Calculated properties

| Formula | System | Functional | Remark | Saturation coverage (until sites run out or further molecules gain over 1.5 eV less than the first) [molecules per nm²] |
|---|---|---|---|---|
| clean Mo(110) surface | inhibitor layer of trimethoxy(propyl)silane (bound by Si(nPr)(OMe)3 → SiC5H13O2* + CH2O* + ½ H2), simulation cell cross-section 1.54 nm² | r2SCAN+rVV10 | this method missed its lab check on layers' densities and losses; the first product reacted further | 2.0 |